Simulation summary

Task: estimate the HSE06-D3//r²SCAN+rVV10 result for CO/α-quartz SiO2(0001) (9.7 F nm⁻²) (molecular adsorbate, areal density 0.70 nm⁻²) (remark: not checked against measurements).
Answer: adsorption energy E_ads (negative = exothermic) -0.15 eV

Q: What does HSE06 give for Hf-site La next to Hf-site La in monoclinic HfO2 (charge -1, spin 1/2, about C1 symmetry, nucleus: Hf with 7 O at 2.06 to 2.20 Å, 2.16 Å from the atom with the most spin) (remark: this charge is never the stable one; the isotropic part lacks core polarization)?
A: The ¹⁷⁷Hf principal hyperfine coupling constant (smallest in magnitude) is -17.7 MHz, the principal component of A(¹⁷⁷Hf) with the second-largest magnitude is -19.0 MHz and the ¹⁷⁷Hf A-tensor eigenvalue of largest magnitude is -20.5 MHz.